{"compound": "Nb2CrPd9", "space_group": "P4/mmm", "method": "r²SCAN", "niobium 4d occupation number per atom": 4.0, "centroid of the occupied Nb 4d PDOS (EF = 0) [eV]": -3.61, "chromium 3d occupation number per atom": 4.9, "centroid of the occupied Cr 3d PDOS (EF = 0) [eV]": -1.44, "palladium 4d occupation number per atom": 9.2, "centroid of the occupied Pd 4d PDOS (EF = 0) [eV]": -3.61}